{"formula": "YBr3", "sg": "P63/m", "xc": "Hartree-Fock", "theoretical smallest direct gap [eV]": 10.84}
{"formula": "Rb3SbF6", "sg": "R3", "case": "ε_biax = +1% in the (0001) plane", "xc": "hybrid DFT (HSE06)", "theoretical smallest direct gap [eV]": 5.741, "energy relative to the unstrained cell [meV/atom]": 0.540, "mean in-plane stress, positive in tension [GPa]": 0.521}
{"formula": "SeBr3", "sg": "Cm", "xc": "GLLB-SC", "theoretical smallest direct gap [eV]": 2.777}
{"formula": "cadmium(II) bromide (CdBr2)", "case": "isolated sheet, uniaxial strain εyy = +1%, y in-plane and ⊥ shortest lattice vector", "xc": "hybrid DFT (HSE06)", "theoretical smallest direct gap [eV]": 4.263}
{"formula": "C7H5Br2NO2", "sg": "P-1", "case": "uniaxial [001] strain of -3%", "xc": "DD-r2SCANH", "theoretical smallest direct gap [eV]": 5.064}
{"formula": "ordered Cu2Hf0.5Zr0.5Se3", "sg": "Pm", "case": "uniaxial [010] strain of +1.6%", "xc": "rev-vdW-DF2", "theoretical smallest direct gap [eV]": 0.441}
{"formula": "C2N2Te2Se", "sg": "Pnma", "case": "at 1 GPa", "xc": "DFT (LDA)", "theoretical smallest direct gap [eV]": 0.964}
{"formula": "magnesium aluminum oxide (MgAl2O4)", "sg": "R3m", "xc": "HSEsol", "theoretical smallest direct gap [eV]": 6.745}
{"formula": "CsAuHgS2", "sg": "Cmme", "xc": "hybrid DFT (HSE06)", "theoretical smallest direct gap [eV]": 2.736}
{"formula": "Rb2PbTe2", "sg": "Ibam", "xc": "AM05", "theoretical smallest direct gap [eV]": 1.594}
{"formula": "C14H14N4O4", "sg": "P-1", "case": "+3% biaxial strain in the (001) plane", "xc": "HSE06+D3(BJ)", "theoretical smallest direct gap [eV]": 3.118}
{"formula": "tin(IV) sulfide (SnS2)", "sg": "Fd-3m", "lab value": "SnS2 (CdI2 type (C6), P-3m1): smallest direct gap = 2.88 eV (direct transition, optical absorption)", "xc": "B1WC", "theoretical smallest direct gap [eV]": 2.308}
{"formula": "CsAlCl2Br2", "sg": "R3m", "xc": "LAK", "theoretical smallest direct gap [eV]": 2.546}
{"formula": "GeClBr", "sg": "C2/m", "xc": "DSH", "theoretical smallest direct gap [eV]": 4.080}
{"formula": "Ga4Al2P3As3", "sg": "Pm", "xc": "HSE06@PBE", "theoretical smallest direct gap [eV]": 2.031}
{"formula": "Ga2AlN2P", "sg": "Imm2", "xc": "hybrid DFT (HSE06)", "theoretical smallest direct gap [eV]": 1.080}